First-principles data

| crystal | system | functional | remark | density of states within about 0.2 eV of the Fermi level [states/eV per atom] |
|---|---|---|---|---|
| Ni2Al5 | slab cut parallel to the (001) plane, about 10 Å thick, with In for the outermost Al | r2SCAN | doubtful | 0.351 |